Calculations on the reaction O-H* + MoCp2H2 → O-MoH(C5H5)2* + H2 (MoCp2H2 = bis(cyclopentadienyl)dihydridomolybdenum) at a full inhibitor layer of bis(dimethylamino)dimethylsilane (bound by SiMe2(NMe2)2 + H* → SiC4H12N* + C2H7N; 2.1 per nm²) on OH-terminated amorphous SiO2 (4.1 OH nm⁻²) (surface cell area 1.45 nm², p = 10 Pa) with transition-state theory on rev-vdW-DF2//r2SCAN+rVV10 (remark: not checked against measurements; one patch of a glass that a learned potential made; the separated products may be too high; the slab has a lower form; with estimated vibrations) yield an Arrhenius activation energy for desorption of the gaseous product at 250 °C of 0.08 eV and a log10 of the rate coefficient for desorption of the gaseous product in s⁻¹ at 250 °C of 11.6.
With transition-state theory on r2SCAN+rVV10, we obtain for the reaction O-H* + Ru(dmpd)2 → O-Ru(dmpd)* + Hdmpd (Ru(dmpd)2 = bis(2,4-dimethylpentadienyl)ruthenium) on (0001) surface of β-Si3N4 with 6.0 OH and 6.0 NH groups per square nanometre (surface cell area 1.50 nm², p = 10 Pa) (remark: not checked against measurements; the slab has a lower form) an Arrhenius activation energy for desorption of the gaseous product at 250 °C of 1.26 eV, a log10 of the attempt frequency for desorption of the volatile product in s⁻¹ at 250 °C of 20.4 and a log10 of the rate coefficient for desorption of the gaseous product in s⁻¹ at 250 °C of 8.2.